DFT results

Calculations on rhombohedral MgCdGe2O6 (R3) with SevenNet-0+D3(BJ) (machine-learned potential) yield a compression modulus of 162 GPa.
Calculations on monoclinic TlBiSSe (C2/m) with SevenNet-l3i5 (machine-learned potential) yield a compression modulus of 36 GPa.
With GGA-PBE, we obtain for cubic Ga3BP4 (P-43m) a compression modulus of 91 GPa.
With SevenNet-l3i5 (machine-learned potential), we obtain for trigonal AuCu3Sn4 (P-3m1) a compression modulus of 74 GPa.
Calculations on PtNiGeSi (Pmc21) with MACE-MPA-0 (machine-learned potential) yield a compression modulus of 151 GPa.
Calculations on tetragonal ordered Sc0.8In0.2N (I4/mmm) with GGA-PBEsol yield a compression modulus of 205 GPa.
Calculations on CsZnBAs2O8 (P-1) with MACE-MPA-0 (machine-learned potential) yield a compression modulus of 24 GPa.
With GGA-PBEsol, we obtain for Ta3Fe (Fm-3m) a compression modulus of 226 GPa.